First-principles data

Mg$_{5}$Zn$_{4}$ (No. 139), point defect Ga$_{\mathrm{Zn}}$, substituted fraction x = 1/12 / PBEsol / mean density of states in a window of roughly ±0.4 eV centred on E$_{F}$: 0.345 states/eV per atom
CoNiV$_{4}$Se$_{8}$ (No. 2) / BEEF-vdW (remark: doubtful: it includes the strain energy of another functional's geometry) / formation enthalpy: -0.53 eV/atom
Rh$_{2}$Al$_{3}$ (No. 164) / r²SCAN / volume: 15.3 Å³/atom
Pd$_{5}$Au$_{2}$Ag (No. 55), point defect Cd$_{\mathrm{Ag}}$, substituted fraction x = 1/4 / PBEsol / mean density of states in a window of roughly ±0.4 eV centred on E$_{F}$: 1.060 states/eV per atom
K2NiF4-type calcium orthosilicate, point defect Ru$_{\mathrm{Ca}}$, substituted fraction x = 1/10 / PBEsol / total spin moment per cell: 4 Bohr magnetons / maximum atom-resolved spin moment: 2.318 Bohr magnetons
ordered Cd$_{0.6}$Hg$_{0.4}$S$_{0.4}$Te$_{0.6}$ (No. 160) / r²SCAN+D3(BJ) / formation enthalpy: -0.44 eV/atom
CaAl2O4 (P21/m) / AM05 / calculated maximum bandgap in the neighbourhood of the Fermi energy: 5.175 eV / calculated energy separation between the highest filled and lowest empty states: 5.175 eV
Ti$_{2}$PtNi$_{2}$, (100) thin film, ca. 10 Å thick, in the ordered crystal's own setting, outermost Ni sites occupied by Co / r²SCAN / mean density of states in a window of roughly ±0.2 eV centred on E$_{F}$: 0.910 states/eV per atom
Ag$_{2}$Au$_{3}$Sn (No. 5) / WC / volume: 17.8 Å³/atom
Ir4Rh5Ni (P4/mmm) / MACE-MPA-0 (machine-learned potential) / lowest zone-centre optic mode frequency (negative when imaginary): 55.30 cm-1
ZrPd$_{6}$Zn (No. 123) / LDA / mean density of states in a window of roughly ±0.4 eV centred on E$_{F}$: 0.658 states/eV per atom
Ti$_{2}$NbPd$_{8}$ (No. 2), point defect Cu$_{\mathrm{Pd}}$ (site 1 of 4), substituted fraction x = 1/24 / PBEsol / mean density of states in a window of roughly ±0.4 eV centred on E$_{F}$: 0.592 states/eV per atom
BaLaCuSe$_{3}$ (No. 62), point defect Ca$_{\mathrm{La}}$, substituted fraction x = 1/8 / PET-MAD-S 1.6+D3(BJ) (machine-learned potential) / substitutional energy: 1.10 eV
BeHg$_{2}$Te$_{3}$ (No. 156), point defect V$_{\mathrm{Hg}}^{×}$ (site 1 of 4), 36 atoms per supercell / PBEsol (remark: doubtful) / total spin moment per cell: 0.187 Bohr magnetons / maximum atom-resolved spin moment: 0.014 Bohr magnetons
dicalcium nitride hydride (No. 227) / r²SCAN / polycrystalline longitudinal sound velocity: 6.876 km s⁻¹ / shear sound speed (polycrystalline): 4.193 km s⁻¹ / Debye temperature from elastic constants: 546.9 K
(010)-oriented Co$_{5}$PdNi$_{6}$ surface (No. 65), t$_{film}$ = 15.7 Å / PET-OMat-S (machine-learned potential) / surface energy per unit area: 2.58 J/m2